SrGaTaO5 (C2/c)
functional: r2SCAN meta-GGA
shear modulus: 51.2 GPa
Young's modulus: 134 GPa
Poisson ratio: 0.31
density: 6.36 g/cm³
hydrostatic bulk modulus: 111 GPa
universal anisotropy index: 3.9